First-principles data

| Formula | Space group | Functional | Remark | Magnetic moment per atom [μB/atom] |
|---|---|---|---|---|
| TiCoPt | P4/nmm | r2SCAN | the magnetic order is undecided | 0.51 |
| Ta2MoOs | F-43m | r2SCAN | - | 0.00 |